formula  symmetry  system  method  remark  result
cubic yttrium oxide  Ia-3  tungsten at an interstitial site  r2SCAN with HSE06 band edges  a lower state may be missing; an unsure finite-size correction; a charge may not be stable  ZPL (h⁺ capture at q = +2) 3.14 eV; lattice relaxation energy for hole capture by the +2 charge state 0.87 eV; mean phonon energy E_ph for capture of a hole by the +2 charge state 60 meV; Huang–Rhys factor S (lower bound, hole capture, q = +2) 14.6; classical hole capture barrier (q = +2) 1.49 eV; emission bandwidth at 300 K for hole capture by a center of charge +2 0.59 eV
bare Ru(0001)  -  reaction HfCl4 → HfCl3* + Cl* at a full inhibitor layer of aniline (bound by aniline → C6H6N* + ½ H2; 1.9 per nm²), less one molecule per cell,, 1.57 nm² cell, gas at 10 Pa  transition-state theory on optB88-vdW//r2SCAN+rVV10  not checked against measurements; with estimated vibrations  Arrhenius activation energy referenced to the adsorbed state at 250 °C 0.58 eV; base-10 logarithm of the unimolecular rate constant from the adsorbed state in s⁻¹ at 250 °C 7.5; common logarithm of the rate coefficient for the reverse process (per second) at 250 °C 11.6; log10 of the one-way (forward) rate per site in s⁻¹ at 250 °C, with no reverse reaction 4.1
O2 occupying one S site in an unsupported 1T-phase ZrS2 monolayer  -  -  rev-vdW-DF2  the same atoms are lower as another defect; not checked against measurements  zero-charge formation energy from gaseous O2 and α-S -3.94 eV
(Y_Hf, V_O) defect pair at the 180° domain wall parallel to (010) in the polar orthorhombic Pca2₁ phase of HfO2  -  wall without tetragonal-mode reversal or polar-layer shift, moving with O kept inside its metal tetrahedron, one q = +1 complex per 53 Å² of wall, located at (0, 0, 0) and (-0.25, -0.25, 0.25) in the non-polar parent cell, 3-fold O site  r2SCAN on r2SCAN+rVV10 geometries  not checked against measurements; the wall slides freely from some places; only estimated from the clean wall's barrier; uncorrected for its images' field, which can attract the wall  overall barrier to wall passage through the defect, lower-barrier direction 1.401 eV; overall energy barrier for the domain wall to pass the defect, harder direction 1.507 eV
clean GaN(0001) 2x2, Ga adatom model  -  neutral Zn atom on Ga's site, lateral cell area of 1.05 nm²  RPBE//r2SCAN+rVV10  r2SCAN+rVV10 missed its lab check; the polar slab has an unscreened field  segregation energy from the fifth atomic layer to an adatom's place (negative if favourable) -0.70 eV; segregation energy from the fifth atomic layer to the top atomic layer (a site that bears an adatom) (negative if favourable) -0.61 eV; segregation energy from the fifth atomic layer to the top atomic layer (a threefold site) (negative if favourable) -0.70 eV; total-energy difference E_3 − E_5 for segregation from the fifth to the third atomic layer -0.26 eV
InGaZnO4  P2/m  Mg on Zn's site next to interstitial O, Ga and Zn ordered in rows, charge +2, C1 symmetry  PBEsol at r2SCAN's lattice  -  length of the defect's shortest O-O bond 1.441 Å; average distance between the defect Mg atom and 3 neighboring O atoms 1.944 Å
α-quartz SiO2  P3221  interstitial N, charge 0, spin 1/2, about C1 symmetry, nucleus: Si with 4 O at 1.61 to 1.62 Å, 2.74 Å from the atom with the most spin  DD-PBE0 on HSE06 geometries  the isotropic part lacks core polarization  ²⁹Si isotropic hyperfine coupling constant 0.74 MHz; anisotropic part b of the silicon-29 hyperfine interaction (where A∥ = a + 2b) -0.55 MHz
adsorbed BCl3 on bare Pt(111)  -  associative (non-dissociative) adsorption at 0.94 nm⁻²  rev-vdW-DF2  the same calculation in r2SCAN+rVV10 missed its lab check  electronic adsorption energy ΔE_ads, exothermic negative -0.97 eV
clean Cu(111)  -  HfCl4 adsorbed on a full inhibitor layer of 1-hexyne (bound by BuCCH → C6H9* + ½ H2; 6.1 per nm²), less one molecule per cell,, slab cell with a surface area of 1.48 nm²  r2SCAN+rVV10  not checked against measurements; the adsorbed precursor has a lower state, perhaps behind a barrier  non-dissociative adsorption energy (negative if bound) -0.55 eV
reaction Ir(cyclo[CCH2CH2CHCHCH2CH2CH])(Cp)* → Ir(Cp)* + cyclo[CCH2CH2CHCHCH2CH2CH]* on Ir(211)  -  -  RPBE//rev-vdW-DF2  this method puts whole depositions too far uphill  Δ_rE for separately adsorbed species -1.04 eV
gaseous TeS2  -  name: tellurium disulfide  PBE0-D3(BJ)//ωB97X-D3(BJ)  not checked against measurements  ionisation energy (vertical) 9.29 eV; adiabatic ionization potential with rearrangement of the cation 8.31 eV; vertical electron affinity EA_v 2.55 eV; vertical detachment energy of the anion 2.73 eV
aqueous etch step in which water, assisted by NH3, cleaves the Si-Si bond of the Si cluster model SiH2(SiH3)-SiH3  -  extra explicit waters: 3, etchant: 1 M, mechanism: associative  ωB97M-V/SMD//B3LYP-D4  this method missed its lab check  electronic energy of the product complex relative to the isolated reactants -87.1 kJ/mol
amorphous Si3N4 with 4.3 NH2 and 4.3 NH per nm²  -  reaction N-H* + Hf(NMe2)4 → N-Hf(NMe2)3* + HNMe2 (Hf(NMe2)4 = tetrakis(dimethylamido)hafnium) at a full inhibitor layer of benzotriazole (bound by benzotriazole + NH2* → C6H4N3* + NH3; 3.4 per nm²), 1.16 nm² cell  HSE06-D3(BJ)//r2SCAN+rVV10  not checked against measurements; from a constrained structure, not a true saddle; its edge-sharing tetrahedra may be unusually reactive; one patch of a glass that a learned potential made; the slab has a lower form  apparent barrier (transition state vs. separated reactants) 3.63 eV; surface reaction barrier starting from the adsorbed state 4.39 eV; ΔE‡ shift of the TS level by the inhibitor (inhibited − uninhibited, best site on each) 4.56 eV
gas-phase reaction Ru(chd)(CO)2 + Si(OH)2(OSiH3)2 → RuH(OSi(OH)(OSiH3)2)(chd)(CO)2  -  second reactant: a molecular model of a geminal silanol; surface modeled: silica; chd: 1,3-cyclohexadiene  r2SCAN-D4//ωB97X-D3(BJ) (ωB97X-V for some structures)  not checked against measurements; the new group bends back onto the metal, which a surface may not allow  reaction enthalpy ΔH_r (298 K) -46.9 kJ/mol
bare RuAl(110) surface  -  surface Ru atom (bonded to H, 6 Al and 4 Ru, and to C of the adsorbate; level with the adsorbate-free surface's top heavy atom; one of 2 alike) beside intact adsorbed CoCp2, areal coverage of 1.00 per square nanometer  r2SCAN ΔSCF on r2SCAN+rVV10 geometries  its lab check passed, but had no case like this; partly dissociated, with a bond stretched by over 18%; its calibration, in a metal, may not carry over; at best metastable, as a reacted form is lower  binding energy of the Ru 3d5/2 photoemission line (zero at the Fermi level, calibrated using one measured line) 278.97 eV
N(CH3)2_ads on molybdenum (110)  -  -  rev-vdW-DF2  -  Bader charge on the adsorbate (net) -0.52 e; ΔΦ (after minus before adsorption) at one adsorbate per 1.12 nm² -0.59 eV; wavenumber of the stiffest harmonic adsorbate mode 2945 1/cm
surface decomposition of SiH2I2* to SiHI2* + H* on the Si termination of Mo3Si(110)  -  -  harmonic transition-state theory on RPBE//rev-vdW-DF2  it probably has a faster way to split  log10 of the forward rate constant in s⁻¹ at 200 °C 12.1; log10 of the forward rate constant in s⁻¹ at 300 °C 12.4; log10 of the forward rate constant in s⁻¹ at 400 °C 12.6; common logarithm of the rate constant of the back reaction in s⁻¹ per site, at 300 °C and unit coverages 13.1; log10 of the reactive sticking probability at 300 °C 0.0
aqueous cleavage of the Sn-O bond of Sn(OH)3-OSn(OH)2CH3 (a cluster model of a tin-oxo resist) by HF2⁻  -  microsolvated by 3 extra waters, 1 mol/L etchant, metal binds the entering ligand first  PBE0-D3(BJ)/SMD//B3LYP-D4  this method missed its lab check; the change with temperature is unreliable; another path, with a much lower barrier, may be taken instead; the metal has fewer neighbors than in many solids, so may react far more easily than its film; the metal may hold too few waters; ωB97M-V's barriers on metals are below measured ones; forms with a further bridge, which can be much lower, were left out  log₁₀(k_TST/s⁻¹) per bond (80 °C, [etchant] = 1 M) 7.5
Zr_i in amorphous W2N  -  largest-void insertion with ionic relaxation, mean of the per-site values  PBEsol on r2SCAN geometries  the same calculation in r2SCAN missed its lab check; a learned potential made the glass; single hops understate the barrier to diffusion  lowest single-hop migration barrier 2.34 eV; solution energy at the saddle point of the lowest-barrier hop, relative to bulk Zr 0.63 eV
transition structure for forming GeH3 and CH4 from GeH4 and CH3 by gas-phase abstraction  -  doublet PES  ωB97X-D3(BJ)  -  magnitude of the imaginary wavenumber 631 1/cm; Hirshfeld charge of the first reactant fragment -0.01 e; sum of atomic spin populations over the first reactant 0.29
clean W(110)  -  reaction MoCl5 → MoCl5* (between the inhibitors) at a full inhibitor layer of ethanol (bound by EtOH → C2H5O* + ½ H2; 6.7 per nm²), less one molecule per cell,, lateral cell area 1.48 nm², under 10 Pa of gas  transition-state theory on rev-vdW-DF2//r2SCAN+rVV10  not checked against measurements; each molecule is taken to wait as the bound ion; from a constrained structure, not a true saddle; the adsorbed precursor is ionized, so this holds only at about one per cell; the inhibitors move aside, over an unknown barrier; the reference layer relaxed to a lower form; the top may be a constrained point on the way into the layer; with estimated vibrations  Arrhenius activation energy referenced to the adsorbed state at 400 °C 0.90 eV; base-10 logarithm of the unimolecular rate constant from the adsorbed state in s⁻¹ at 400 °C 5.4
orthorhombic NbIrSi  Pnma  r2SCAN cell and atomic positions, with c > a > b  r2SCAN  -  G/A (ballistic) across (001) 0.138 ×10¹⁵ S/m²; G/A (ballistic) across (100) 0.156 ×10¹⁵ S/m²; G/A (ballistic) across (010) 0.183 ×10¹⁵ S/m²; G/A (ballistic) across (110) 0.176 ×10¹⁵ S/m²; G/A (ballistic) across (101) 0.147 ×10¹⁵ S/m²; G/A (ballistic) across (011) 0.178 ×10¹⁵ S/m²
LaGeI  P-3m1  r2SCAN structure  PBEsol  without dispersion, so weakly bound layers or chains may lie too far apart  v_F (Fermi-surface average) 4.93 ×10⁵ m/s
GeH3-SnH3 + HO2⁻ reaction in aqueous solution (Ge–Sn bond oxidation, GeSn cluster model)  -  3 extra explicit H2O, [etchant] = 1 M, multistep oxidation, not the lowest path found  LC-ωPBE-D3(BJ)/SMD//B3LYP-D4  this method missed its lab check  maximum Gibbs energy rise from the reactants or any minimum to a later transition state at 25 °C 141.9 kJ/mol